With r2SCAN+rVV10, we obtain for amorphous IGZO (Zn:In:Ga = 35:33:32) (remark: a learned potential made the glass) a mass density (ρ) of 5.889 g/cm3, a Young's modulus E of 102 GPa, an average cation CN of 4.75, an average nearest-neighbor bond length of 2.022 Å and a formation energy per atom of -1.78 eV per atom.
With r2SCAN meta-GGA, we obtain for amorphous iron-nickel-zirconium (53 at.% Fe, 32 at.% Ni and 15 at.% Zr) (remark: a learned potential made the glass) a mass density (ρ) of 7.863 g/cm3, a mean coordination of 12.4, an average nearest-neighbor bond length of 2.652 Å and a formation energy per atom of -0.0422 eV per atom.
Calculations on amorphous Al68Hf11La11Si10 oxynitride with 17% N with r2SCAN+rVV10 (remark: a learned potential made the glass) yield a mass density (ρ) of 4.411 g/cm3, a Young's modulus E of 136 GPa, an average cation CN of 4.78, an average nearest-neighbor bond length of 1.959 Å and a formation energy per atom of -2.96 eV per atom.
With r2SCAN+rVV10, we obtain for amorphous Hf-Ti-Al-O (cation ratio Hf:Ti:Al = 49:29:22) (remark: a learned potential made the glass) a mass density (ρ) of 6.824 g/cm3, a Young's modulus E of 146 GPa, an average cation CN of 5.88, an average nearest-neighbor bond length of 2.013 Å and a formation energy per atom of -3.49 eV per atom.
With r2SCAN+rVV10, we obtain for amorphous germanium-arsenic-tellurium (30 at.% Ge, 6 at.% As and 64 at.% Te) (remark: a learned potential made the glass) a mass density (ρ) of 5.338 g/cm3, a Young's modulus E of 20.5 GPa, a mean coordination of 2.70, an average nearest-neighbor bond length of 2.660 Å and a formation energy per atom of 0.0627 eV per atom.
With r2SCAN+rVV10, we obtain for amorphous Ge45Se28S19Te8 (remark: a learned potential made the glass) a mass density (ρ) of 4.349 g/cm3, a Young's modulus E of 27.0 GPa, a mean coordination of 2.91, an average nearest-neighbor bond length of 2.452 Å and a formation energy per atom of -0.134 eV per atom.
With r2SCAN+rVV10, we obtain for amorphous Al-Nb-Ti-O (cation ratio Al:Nb:Ti = 50:35:15) (remark: a learned potential made the glass) a mass density (ρ) of 3.948 g/cm3, a Young's modulus E of 114 GPa, an average cation CN of 5.10, an average nearest-neighbor bond length of 1.893 Å and a formation energy per atom of -3.07 eV per atom.
With r2SCAN+rVV10, we obtain for amorphous Ta-Zr-Mg-O (cation ratio Ta:Zr:Mg = 61:22:17) (remark: a learned potential made the glass) a mass density (ρ) of 6.837 g/cm3, a Young's modulus E of 104 GPa, an average cation CN of 5.69, an average nearest-neighbor bond length of 2.013 Å and a formation energy per atom of -3.16 eV per atom.
Calculations on amorphous Hf-Al-La-O (cation ratio Hf:Al:La = 60:26:14) with r2SCAN+rVV10 (remark: a learned potential made the glass) yield a mass density (ρ) of 7.679 g/cm3, a Young's modulus E of 137 GPa, an average cation CN of 6.02, an average nearest-neighbor bond length of 2.117 Å and a formation energy per atom of -3.63 eV per atom.
Calculations on amorphous Zn69Sn31 oxide with r2SCAN+rVV10 (remark: a learned potential made the glass) yield a mass density (ρ) of 5.969 g/cm3, a Young's modulus E of 101 GPa, an average cation CN of 4.75, an average nearest-neighbor bond length of 2.021 Å and a formation energy per atom of -1.64 eV per atom.
With r2SCAN+rVV10, we obtain for amorphous Si68B16Zr16 oxide (remark: a learned potential made the glass) a mass density (ρ) of 2.605 g/cm3, a Young's modulus E of 59.2 GPa, an average cation CN of 4.09, an average nearest-neighbor bond length of 1.685 Å and a formation energy per atom of -2.99 eV per atom.
With r2SCAN+rVV10, we obtain for amorphous Zr-Al-O (cation ratio Zr:Al = 73:27) (remark: a learned potential made the glass) a mass density (ρ) of 4.969 g/cm3, a Young's modulus E of 140 GPa, an average cation CN of 5.95, an average nearest-neighbor bond length of 2.062 Å and a formation energy per atom of -3.54 eV per atom.